Calculated properties

| Formula | Symmetry | Method | Modulus of rigidity [GPa] | Tensile modulus [GPa] | Poisson ratio (ν) | Volumetric mass density [g/cm3] | Inverse volume compressibility [GPa] | A^U |
|---|---|---|---|---|---|---|---|---|
| TiMoAl₆ | P4/mmm | r2SCAN meta-GGA | 106 | 251 | 0.19 | 4.19 | 134 | 0.42 |
| La3Mn2Si2N3 | I4/mmm | r2SCAN meta-GGA | 70.7 | 176 | 0.24 | 6.22 | 113 | 0.47 |
| Na3NpO4(OH)2·6H2O | C2/c | r²SCAN+rVV10 | 16.0 | 41.9 | 0.31 | 3.12 | 35.9 | 0.28 |
| HfTa₅ | Cmmm | r2SCAN meta-GGA | 58.8 | 159 | 0.35 | 16.1 | 178 | 0.35 |
| Ti3GeC | Cmcm | r2SCAN meta-GGA | 106 | 262 | 0.24 | 5.47 | 165 | 0.61 |
| C₁₂H₈CdN₈ | C2/c | r²SCAN+rVV10 | 7.3 | 19.0 | 0.31 | 2.07 | 16.4 | 1.9 |
| C₉H₁₀NO₁₂Pr | P1̄ | r²SCAN+rVV10 | 15.9 | 41.2 | 0.29 | 2.50 | 28.8 | 4.1 |
| CaBe2Ge2-type SmNi₂As₂ | - | r2SCAN meta-GGA | 55.4 | 146 | 0.32 | 8.55 | 132 | 0.14 |
| LaPd₄Au | Cmmm | r2SCAN meta-GGA | 47.1 | 127 | 0.35 | 11.1 | 137 | 0.22 |
| Zr₂Co₂In | Cmmm | r2SCAN meta-GGA | 55.7 | 144 | 0.29 | 7.78 | 115 | 0.85 |
| Rb₂PO₃F | Pnma | r2SCAN meta-GGA | 11.8 | 31.2 | 0.32 | 3.52 | 29.4 | 0.84 |
| Ca₄Au₃Sn | Pmm2 | r2SCAN meta-GGA | 20.9 | 54.8 | 0.31 | 6.88 | 47.7 | 0.72 |
| PrRh2B2C | I4/mmm | r2SCAN meta-GGA | 67.0 | 181 | 0.35 | 8.24 | 204 | 1.2 |
| C₂H₄Ba₂F₂O₆S₂ | P2₁/c | r²SCAN+rVV10 | 18.2 | 48.0 | 0.32 | 3.60 | 42.9 | 0.61 |
| La2NiAs2 | P63/mmc | r2SCAN meta-GGA | 43.9 | 113 | 0.29 | 6.71 | 87.5 | 0.17 |
| ScInAl | P6̄m2 | r2SCAN meta-GGA | 50.0 | 124 | 0.24 | 5.08 | 79.7 | 0.23 |